RuO$_4$ adsorbed on fluorinated rutile TiO$_2$(110) with 5.2 terminal and 5.2 bridging F per nm², non-dissociative adsorption, θ = 0.87 nm⁻² / r²SCAN+rVV10 (remark: the surface is metastable, as it has a lower form) / deformation energy of the surface 0.01 eV / deformation energy of the adsorbate 0.00 eV / interaction energy of the deformed adsorbate and surface -0.39 eV / nonlocal dispersion term of the adsorption energy -0.23 eV / zero-point energy change on adsorption 0.02 eV / highest harmonic wavenumber of the adsorbate 987 cm-1
C2H4 adsorbed on fluorinated monoclinic ZrO2(-111), with 18.0 F per nm², coverage 0.75 per nm², intact / r²SCAN+rVV10 (remark: the surface is metastable, as it has a lower form) / deformation energy of the surface 0.13 eV / deformation energy of the adsorbate 0.00 eV / interaction energy of the deformed adsorbate and surface -0.61 eV / nonlocal dispersion term of the adsorption energy -0.23 eV / zero-point energy change on adsorption 0.07 eV / highest harmonic wavenumber of the adsorbate 3235 cm-1
TMGa adsorbed on the clean Au(111) surface, non-dissociative adsorption, θ = 0.86 nm⁻² / r²SCAN+rVV10 (remark: the real surface's reconstruction is left out; at best metastable, as a reacted form is lower in r2SCAN+rVV10) / deformation energy of the surface 0.01 eV / deformation energy of the adsorbate 0.27 eV / interaction energy of the deformed adsorbate and surface -1.11 eV / nonlocal dispersion term of the adsorption energy -0.52 eV
NF$_3$ on pristine rutile-type SnO$_2$(110), non-dissociative adsorption, θ = 0.78 nm⁻² / r²SCAN+rVV10 (remark: at best metastable, as a reacted form is lower in r2SCAN+rVV10) / deformation energy of the surface 0.03 eV / deformation energy of the adsorbate 0.04 eV / interaction energy of the deformed adsorbate and surface -0.64 eV / nonlocal dispersion term of the adsorption energy -0.23 eV / zero-point energy change on adsorption 0.04 eV / highest harmonic wavenumber of the adsorbate 1087 cm-1
adsorbed CHF$_3$ on the hydroxylated (001) surface of monoclinic HfO$_2$, with 7.6 bridging OH groups per nm², non-dissociative adsorption, θ = 0.95 nm⁻² / r²SCAN+rVV10 / deformation energy of the surface 0.06 eV / deformation energy of the adsorbate 0.03 eV / interaction energy of the deformed adsorbate and surface -0.59 eV / nonlocal dispersion term of the adsorption energy -0.20 eV / zero-point energy change on adsorption 0.03 eV / highest harmonic wavenumber of the adsorbate 3168 cm-1
O$_3$/InP(100)-(2×2), P dimers with one H apiece, non-dissociative adsorption, θ = 0.72 nm⁻² / r²SCAN+rVV10 (remark: at best metastable, as a reacted form is lower in r2SCAN+rVV10; a bond of the surface opens) / deformation energy of the surface 2.15 eV / deformation energy of the adsorbate 1.75 eV / interaction energy of the deformed adsorbate and surface -6.80 eV / nonlocal dispersion term of the adsorption energy -0.18 eV / zero-point energy change on adsorption 0.03 eV / highest harmonic wavenumber of the adsorbate 937 cm-1
octafluorocyclobutane adsorbed on bare wurtzite ZnO(10-10), non-dissociative adsorption, θ = 0.75 nm⁻² / r²SCAN+rVV10 / deformation energy of the surface 0.01 eV / deformation energy of the adsorbate 0.02 eV / interaction energy of the deformed adsorbate and surface -0.62 eV / nonlocal dispersion term of the adsorption energy -0.33 eV
SiH2(NEt2)2 adsorbed on fluorinated bixbyite Y2O3(111), with 3.1 bridging F per nm², non-dissociative adsorption, θ = 0.52 nm⁻² / r²SCAN+rVV10 / deformation energy of the surface 0.49 eV / deformation energy of the adsorbate 1.75 eV / interaction energy of the deformed adsorbate and surface -4.27 eV / nonlocal dispersion term of the adsorption energy -0.77 eV
Ta(NtBu)(NEt2)3 adsorbed on Si(110), with one H on each top Si atom, non-dissociative adsorption, θ = 0.60 nm⁻² / r²SCAN+rVV10 / deformation energy of the surface 0.01 eV / deformation energy of the adsorbate 0.05 eV / interaction energy of the deformed adsorbate and surface -0.83 eV / nonlocal dispersion term of the adsorption energy -0.68 eV
dicobalt hexacarbonyl tert-butylacetylene adsorbed on bare RuAl(110), coverage 1.00 per nm², intact / r²SCAN+rVV10 (remark: partly dissociated, with a bond stretched by over 18%; at best metastable, as a reacted form is lower in r2SCAN+rVV10) / deformation energy of the surface 0.88 eV / deformation energy of the adsorbate 8.22 eV / interaction energy of the deformed adsorbate and surface -15.43 eV / nonlocal dispersion term of the adsorption energy -1.51 eV
TDMAHf on a bare nickel (100) surface, non-dissociative adsorption, θ = 1.04 nm⁻² / r²SCAN+rVV10 / deformation energy of the surface 0.64 eV / deformation energy of the adsorbate 1.83 eV / interaction energy of the deformed adsorbate and surface -5.94 eV / nonlocal dispersion term of the adsorption energy -1.34 eV
SiH2(NEt2)2 adsorbed on a free monolayer of h-BN, non-dissociative adsorption, θ = 0.74 nm⁻² / r²SCAN+rVV10 / deformation energy of the surface 0.01 eV / deformation energy of the adsorbate 0.07 eV / interaction energy of the deformed adsorbate and surface -0.69 eV / nonlocal dispersion term of the adsorption energy -0.48 eV